Computed values

Formula  System  Theory  Remark  Result
hydroxylated monoclinic HfO2(-111) surface (2.3 terminal OH/nm², 2.3 bridging OH/nm²)  surface O atom (bonded to H and Hf, and to Hf of the adsorbate; accepting an H bond from O; 0.1 Å above the adsorbate-free surface's top heavy atom) beside intact adsorbed Hf(OiPr)4, coverage 0.57 × 10¹⁴ cm⁻²  r2SCAN ΔSCF on r2SCAN+rVV10 geometries  its lab check passed, but had no case like this  binding energy Eb of the oxygen 1s level with respect to the vacuum level of the surface without adsorbates (calibrated to one measured line) 536.76 eV; binding energy offset of the oxygen 1s photoemission peak from the substrate's own peak 1.55 eV; initial-state term of ΔEB(O 1s) relative to the substrate line 0.54 eV; screening component of the substrate-referenced oxygen 1s binding-energy shift 1.01 eV
hydroxylated anatase TiO2(001) at a terminal OH coverage of 4.7 nm⁻²  surface O atom (bonded to H and Ti, and to Hf of the adsorbate; 0.3 Å above the adsorbate-free surface's top heavy atom) beside intact adsorbed HfF4, coverage 0.78 × 10¹⁴ cm⁻²  r2SCAN ΔSCF on r2SCAN+rVV10 geometries  its lab check passed, but had no case like this; the real surface's full reconstruction is left out  binding energy Eb of the oxygen 1s level with respect to the vacuum level of the surface without adsorbates (calibrated to one measured line) 537.34 eV; binding energy offset of the oxygen 1s photoemission peak from the substrate's own peak 1.69 eV; initial-state term of ΔEB(O 1s) relative to the substrate line 0.18 eV; screening component of the substrate-referenced oxygen 1s binding-energy shift 1.51 eV
fluorinated wurtzite ZnO(10-10), with 11.9 F per nm²  O atom (bonded to C, and to 2 Zn of the surface) of intact adsorbed acetic acid, coverage 0.75 per nm²  HSE06 ΔSCF on r2SCAN+rVV10 geometries  its lab check passed, but had no case like this; the surface is metastable, as it has a lower form  binding energy Eb of the oxygen 1s level with respect to the vacuum level of the surface without adsorbates (calibrated to one measured line) 538.85 eV; binding energy offset of the oxygen 1s photoemission peak from the substrate's own peak 1.61 eV
Si0.5Ge0.5(100)-(2×1) slab whose dimer atoms each carry one Cl  O atom (bonded to O, and to Si of the surface; O-O 1.51 Å, O-surface Si 1.76 Å) of intact adsorbed O2, coverage 0.82 × 10¹⁴ cm⁻²  PBEsol ΔSCF on r2SCAN+rVV10 geometries  one random arrangement of the alloy; at best metastable, as a reacted form is lower; a bond of the surface opens; less sure, as electrons probably drifted into a level that the hole pulls down  binding energy Eb of the oxygen 1s level with respect to the vacuum level of the surface without adsorbates (calibrated to one measured line) 536.90 eV
clean (111) surface of iridium  O atom (bonded to H and C, and to Ir of the surface) of intact adsorbed tBuOH, coverage 0.98 × 10¹⁴ cm⁻²  r2SCAN ΔSCF on r2SCAN+rVV10 geometries  its lab check passed, but had no case like this  O 1s core-level binding energy relative to EF (calibrated against one experimental peak) 532.39 eV
α-cristobalite SiO2(101) with 4.9 OCH3 per nm²  surface O atom (bonded to Si, and to Si of the adsorbate; 0.8 Å below the adsorbate-free surface's top heavy atom) beside reacted SiMe3(NMe2) (split into C3H9Si (on O) and C3H9N (with CH3 from the slab, with no bond to the surface)), coverage 0.61 per nm²  r2SCAN ΔSCF on r2SCAN+rVV10 geometries  its lab check passed, but had no case like this; other products may be lower  binding energy Eb of the oxygen 1s level with respect to the vacuum level of the surface without adsorbates (calibrated to one measured line) 536.47 eV; binding energy offset of the oxygen 1s photoemission peak from the substrate's own peak -0.38 eV; initial-state term of ΔEB(O 1s) relative to the substrate line -0.36 eV; screening component of the substrate-referenced oxygen 1s binding-energy shift -0.02 eV
amorphous Si2N2O with 1.7 NH2, 3.4 OH and 3.4 NH per nm²  O atom (in CO; bonded to C; accepting an H bond from N) of reacted CO (turned into CH2NO (with NH2 from the slab, on Si)), coverage 0.85 per nm²  PBEsol ΔSCF on r2SCAN+rVV10 geometries  its lab check passed, but had no case like this; one small patch, and a learned potential made the glass; the surface is metastable, as it has a lower form; other products may be lower  binding energy Eb of the oxygen 1s level with respect to the vacuum level of the surface without adsorbates (calibrated to one measured line) 536.28 eV; binding energy offset of the oxygen 1s photoemission peak from the substrate's own peak -0.07 eV
hydroxylated monoclinic ZrO2 (-111) facet with 4.5 μ-OH groups per nm²  surface O atom (bonded to H and Zr, and to Ga of the adsorbate; accepting an H bond from O; 0.4 Å above the adsorbate-free surface's top heavy atom) beside intact adsorbed GaMe3, coverage 0.75 × 10¹⁴ cm⁻²  r2SCAN ΔSCF on r2SCAN+rVV10 geometries  its lab check passed, but had no case like this; a bond of the surface opens  binding energy Eb of the oxygen 1s level with respect to the vacuum level of the surface without adsorbates (calibrated to one measured line) 536.14 eV; binding energy offset of the oxygen 1s photoemission peak from the substrate's own peak 1.48 eV; initial-state term of ΔEB(O 1s) relative to the substrate line 0.44 eV; screening component of the substrate-referenced oxygen 1s binding-energy shift 1.04 eV